Computed values

Calculations on In<sub>Ga</sub><sup>0</sup> (site 2 of 2) in hexagonal InGa<sub>2</sub>P<sub>3</sub> (P6<sub>3</sub>mc) (36-atom supercell, referenced to the pure elements) with PET-MAD-S 1.6 (machine-learned potential) yield a formation enthalpy of 0.27 eV.
With DFT (PBE), we obtain for V<sub>Si</sub><sup>0</sup> in tetragonal GeSiO<sub>4</sub> (P-42<sub>1</sub>m) (24-atom supercell, referenced to the pure elements) (remark: doubtful: it includes the strain energy of another functional's geometry) a formation enthalpy of 13.33 eV.
With rev-vdW-DF2, we obtain for V<sub>Te</sub><sup>0</sup> (site 6 of 6) in monoclinic WMoSeTe<sub>3</sub> (Cm) (24-atom supercell, referenced to the pure elements) a formation enthalpy of 2.81 eV.
With PET-MAD-S 1.6 (machine-learned potential), we obtain for V<sub>Ge</sub><sup>0</sup> (next to 2 Ge and 2 Sn) in orthorhombic Si<sub>4</sub>Ge<sub>3</sub>Sn (Pmm2) (32-atom supercell, referenced to the pure elements) a formation enthalpy of 1.83 eV.